Within r²SCAN+rVV10, ZrO₂:(Ga,Ta) in the polar Pca2₁ phase, on 6.25% and 6.25% of cation sites respectively (no applied stress, random alloy modelled by one Zr₂₈Ga₂Ta₂O₆₄ SQS, single-domain, axis convention: 1 the longest axis, 3 parallel to P on the fluorite-referenced branch) is found to have a clamped-ion piezoelectric constant e33 of 0.63 C/m², an internal-strain part of the piezoelectric constant e33 of -2.51 C/m² and a clamped-ion elastic constant C33 of 434 GPa.
Si on Al's site next to interstitial H in alpha-Al2O3 (R-3c) (charge +1, spin 1/2, about C1 symmetry) was studied in PBEsol on HSE06 geometries (remark: this charge is never the stable one), where its net spin on all the Al atoms equals 0.03 electrons, its net spin on all the H atoms equals 0.61 electrons, its net spin on all the O atoms equals 0.36 electrons and its net spin on all the Si atoms equals 0.00 electrons.
Within DFT-PBEsol, the [001] step on the (110) surface of NiAl (nickel monoaluminide) (#221) (single-height step on vicinal (320) with 10.1 Å wide terraces, no reconstruction, PBEsol lowest-energy edge at midpoint chemical potentials, minimum coordination number 8 at Al, 0.5 extra Al atoms per repeat unit with respect to the bulk and terraces, at the Ni site with coordination number 13 within 2.98 Å) is found to have an outward displacement from the bulk site (normal to the vicinal surface) of 0.08 Å, a mean change in its bond lengths from the bulk of 0.7 % and a centre of its occupied d states (relative to the Fermi level) of -2.32 eV.
Within DFT-PBEsol, strontium- and fluorine-doped TiO₂ anatase (1 Sr in place of titanium and 2 F in place of oxygen in 16 formula units) (lowest-energy configuration found, relaxed to zero stress, space group P-4m2, parent anatase axes with a ≤ b) (remark: not checked against measurements) is found to have a lattice constant a of 3.775 Å, a lattice constant b of 3.775 Å, a lattice constant c of 10.025 Å and a volume per formula unit of 35.71 Å³.
Ir(CH₂CHCH₂)* → Ir(CH₂CCH₂)* + H* on Ir(211) was studied in optB88-vdW//rev-vdW-DF2 (remark: this method puts whole depositions too far uphill), where its reaction energy (each species adsorbed separately) equals -0.09 eV.
Within DD-r²SCAN, a substitutional palladium impurity at the hafnium site (PdHf) in m-hafnium(IV) oxide (total spin moment of 0 μB in the -2 charge state and 1 μB in the -3 charge state) (remark: the host also self-traps holes; such values missed their lab check) is found to have a vertical emission energy if radiative (hole capture at charge -3) of 3.34 eV and a vertical photoionization energy (hole release from charge -2) of 6.10 eV.
an N dangling bond (backed by three Ga) near the interface of Al2SiO5 on GaN(0001) (1.1 Å into the GaN from interface 2, the N face, (000-1), of GaN against Al2SiO5, total charge 0, reaction: N• + H2 → N-H + H) was studied in HISS (remark: one path at one site in one model; the start was held apart, and is no minimum; the released atom ends up bonded, not free; not checked against measurements), where its reaction energy (final less initial state) equals -0.96 eV.
the gas-phase dissociative ionization e⁻ + GaMe(vinyl) → Ga(vinyl)⁺ + CH3 + 2 e⁻ was studied in PBE0-D3(BJ)//ωB97X-D3(BJ) (remark: not checked against measurements), where its thermochemical threshold energy at 0 K equals 9.20 eV.
Within DFT (r2SCAN), oxygen in an interstitial position (Oᵢ) in GaN (gallium mononitride) (net charge -2 e) is found to have a distance from O to Ga (the 3 nearest Ga) of 1.89 Å, a stretching force constant between O and Ga (the 3 nearest Ga) of 9.6 eV/Å², a distance from O to N (the 3 nearest N) of 2.37 Å, a stretching force constant between O and N (the 3 nearest N) of 8.1 eV/Å², a distance from O to Ga (the 4th to 6th nearest Ga) of 2.49 Å and a stretching force constant between O and Ga (the 4th to 6th nearest Ga) of -1.8 eV/Å².
the abstraction reaction IrCl₃ + CH₃ → IrCl₂ + CH₃Cl in the gas phase was studied in ωB97X-D3(BJ), where its Ir-Cl distance (reacting bond in the first reactant) equals 2.18 Å, its Ir-Cl Mayer bond order (reacting bond in the first reactant) equals 1.14 and its Hirshfeld charge on the Ir in the first reactant equals 0.28 e.
A substitutional bismuth impurity at the indium site (BiIn) in InAs (indium monoarsenide) was studied in DD-RSH-CAM (remark: a further charge may be stable; this method missed its lab check), where its lowest stable charge equals 0.00 e.
Within DFT (r2SCAN), hydrogen in an interstitial position (Hᵢ) in RhSi (rhodium monosilicide) (#62) (additional low-energy H_i geometry, neighbours Rh ×2 and Si ×2, nearest pristine-lattice Rh site at 1.55 Å) is found to have a Bader charge of H of -0.18 e and a Bader volume of H of 3.1 Å³.
Within r²SCAN-D4//ωB97X-D3(BJ), the gas-phase ion-pair formation e⁻ + GaMe2(PH3) → GaMe2⁻ + PH3⁺ + e⁻ (remark: not checked against measurements) is found to have a thermochemical threshold energy at 0 K of 9.19 eV.
the gas-phase reaction MgBr2 → MgBr + Br was studied in r²SCAN-D4//PBE0-D3(BJ) (remark: not checked against measurements), where its bond dissociation enthalpy at 298 K equals 395.3 kJ/mol.
A surface O atom (bonded to Si, and to Si of the adsorbate; 0.4 Å below the adsorbate-free surface's top heavy atom) beside the adsorbed product of the step O-H* + SiMe2(NMe2)2 → O-SiMe(NMe2)2* + CH4 on amorphous SiO₂ bearing 4.1 OH groups per square nanometer (coverage = 0.69/nm2) was studied in r²SCAN ΔSCF on r²SCAN+rVV10 geometries (remark: its lab check passed, but had no case like this; one small patch, and a learned potential made the glass; the surface is metastable, as it has a lower form; the product may have lower forms), where its core-level O 1s binding energy (from the vacuum level of the adsorbate-free surface, calibrated to one measured line) equals 537.75 eV, its core-level O 1s binding-energy shift (relative to the substrate's own line) equals -0.45 eV, its initial-state part of the O 1s shift (relative to the substrate's own line) equals -0.41 eV and its final-state (screening) part of the O 1s shift (relative to the substrate's own line) equals -0.04 eV.
Within harmonic transition-state theory on r²SCAN+rVV10//rev-vdW-DF2, the reaction Rh(cyclo[CH2CH2CHCHCH2CHCHCH])(EtCp)* → Rh(EtCp)* + cyclo[CH2CH2CHCHCH2CHCHCH]* on Rh(111) (remark: the same calculation in rev-vdW-DF2 missed its lab check on barriers; DFT didn't follow the whole path; the slab's lower magnetic state isn't used) is found to have a log10 of the forward rate constant in s⁻¹ (200 °C) of 1.8, a log10 of the forward rate constant in s⁻¹ (300 °C) of 3.7, a log10 of the forward rate constant in s⁻¹ (400 °C) of 5.1 and a log10 of the backward rate constant in s⁻¹ (300 °C, per site at unit coverages) of 1.1.
Within transition-state theory on optB88-vdW//r²SCAN+rVV10, the reaction SiH(NMe2)3 → Si(NMe2)3* + H* (SiH(NMe2)3 = tris(dimethylamino)silane) at a full inhibitor layer of aniline (bound by aniline → C6H6N* + ½ H2; 2.0 per nm²) on pristine W(110) (supercell area 1.48 nm², p_gas = 10 Pa) (remark: not checked against measurements; assumes that the H is carried off; its electronic state is in doubt; with estimated vibrations) is found to have a log10 of the net rate per site in s⁻¹, ignoring competing reactions (150 °C) of -0.5, a log10 of the net rate per site in s⁻¹, ignoring competing reactions (250 °C) of -1.2 and a log10 of the net rate per site in s⁻¹, ignoring competing reactions (350 °C) of -1.6.
Within CCSD(T)//ωB97X-D3(BJ), the gas-phase dissociative ionization e⁻ + PHMe → PMe⁺ + H + 2 e⁻ (remark: not checked against measurements) is found to have a thermochemical threshold energy at 0 K of 12.06 eV.
Within DD-PBE0 on HSE06 geometries, the zinc-fluorine pair (Zn(Si)–Fᵢ) in Si (elemental silicon) (charge +1, spin 1, about Cs symmetry, nucleus: Si with 4 Si at 2.34 to 2.36 Å, 3.68 Å from the atom with the most spin) (remark: the ground state is unsure; not fully relaxed; sensitive to the k-mesh; the isotropic part lacks core polarization) is found to have an isotropic ²⁹Si hyperfine coupling a of -6.76 MHz and an axial ²⁹Si hyperfine coupling b (A∥ = a + 2b) of -2.74 MHz.
Al₃Nb (niobium trialuminide) (#139) (D0_22 structure, 0.2 at.% excess Nb) was studied in PBEsol + dilute-defect thermodynamics (remark: the same calculation in r2SCAN missed its lab check on diffusion in compounds; a lower path may exist), where its effective activation energy at 300 °C of diffusion by the Nb vacancy, formation plus migration (in the basal plane) equals 7.41 eV and its effective activation energy at 300 °C of diffusion by the divacancy, formation plus migration (in the basal plane) equals 6.92 eV.
Within r²SCAN-D4//ωB97X-D3(BJ), the gas-phase ion-pair formation e⁻ + AlPhCl2 → AlPhCl⁺ + Cl⁻ + e⁻ (remark: not checked against measurements) is found to have a thermochemical threshold energy at 0 K of 8.38 eV.
the gas-phase dissociation WCp → W + Cp was studied in PBE0-D3(BJ)//ωB97X-D3(BJ) (remark: not checked against measurements; a ground state's spin is unsure; a structure keeps a stray imaginary mode), where its bond dissociation energy at 0 K equals 3.31 eV.
Within harmonic transition-state theory on RPBE//rev-vdW-DF2, the reaction Al(C2H5)3Cl* + ScCl2* → Al(C2H5)2Cl* + Sc(C2H5)Cl2* on Al/Sc-terminated Al3Sc(111) (remark: the saddle is only one stage's, and another may be higher; DFT didn't follow the whole path) is found to have a log10 of the forward rate constant in s⁻¹ (200 °C, per site at unit coverages) of 9.5, a log10 of the forward rate constant in s⁻¹ (300 °C, per site at unit coverages) of 10.0, a log10 of the forward rate constant in s⁻¹ (400 °C, per site at unit coverages) of 10.4 and a log10 of the backward rate constant in s⁻¹ (300 °C, per site at unit coverages) of 5.1.
Within CCSD(T)//PBE0-D3(BJ), the gas-phase reaction SnEt4 + NH3 → SnEt3(NH2) + C2H6 (remark: not checked against measurements) is found to have a reaction enthalpy at 298 K of -22.6 kJ/mol.
the reaction CHC(CF)O* → CHC(C)O* + F* on Cu(111) was studied in r²SCAN+rVV10//rev-vdW-DF2 (remark: not checked against measurements), where its reaction energy (each species adsorbed separately) equals -0.20 eV.
Within ωB97M-V/SMD//B3LYP-D4, the reaction HF + Ge(SiH₃)(OSiH₃)₃ → GeF(OSiH₃)₃ + SiH₄ in aqueous solution (1 M undissociated species in pure water, implicit solvent only) (remark: checked against only a few measurements; the continuum hydrates HF too weakly) is found to have a Gibbs energy of reaction at 25 °C of -37.3 kJ/mol and an electronic energy of reaction of -23.6 kJ/mol.
An In atom (bonded to 6 O; 2.71 Å from the defect) at interstitial H (charge -1; as H on metal; nearest metals In at 1.8 Å, Ga at 2.6 Å, Zn at 2.7 Å, Zn at 2.7 Å and In at 2.7 Å) in amorphous In-Ga-Zn oxide (In:Ga:Zn = 2:1:1) was studied in DFT (r2SCAN) (remark: not checked against measurements; a learned potential made the glass; usually not the lowest form at this charge; includes a lasting rearrangement of the glass; without the cell's charged background, about 0.2 eV higher per unit of positive charge; with the core hole its sign may differ), where its initial-state In 1s binding-energy shift (relative to its element's mean in the defect-free film) equals -0.48 eV and its initial-state In 1s binding-energy shift (relative to the same atom without the defect) equals -0.11 eV.
Within PBE0-D3(BJ)//ωB97X-D3(BJ), the gas-phase dissociative ionization e⁻ + Ag(NH3) → Ag + NH3⁺ + 2 e⁻ (remark: not checked against measurements) is found to have a thermochemical threshold energy at 0 K of 10.26 eV.
dissociative electron attachment to gas-phase Al(OAc) giving OAc⁻ and Al was studied in B2GP-PLYP-D3(BJ)//ωB97X-D3(BJ) (remark: not checked against measurements), where its thermochemical threshold energy at 0 K equals 2.15 eV.
A substitutional rhenium impurity at the zirconium site (ReZr) in monoclinic zirconium(IV) oxide (total spin moment of 1 μB in the +2 charge state and 2 μB in the +1 charge state) was studied in HISS (remark: this method missed its lab check), where its transition level above valence band (+2/+1) equals 2.26 eV and its transition level below conduction band (+2/+1) equals 3.88 eV.
A substitutional lead impurity at the carbon site (PbC) in 3C-carborundum (charge-neutral) was studied in r²SCAN + T-matrix (remark: not checked against measurements), where its resonant phonon-scattering frequency equals 3.0 THz.
One H atom captured by the N monovacancy in TaN (tantalum(III) nitride) (#187) (H adjacent to 6 Ta and 2 N, including the cost of creating the N vacancy, relative to gas-phase H₂ and pure nitrogen) was studied in r²SCAN+rVV10 on rescaled r²SCAN geometries (remark: not checked against measurements), where its solution energy (without zero-point energy) equals 5.74 eV and its solution energy (with zero-point energy from r2SCAN) equals 5.71 eV.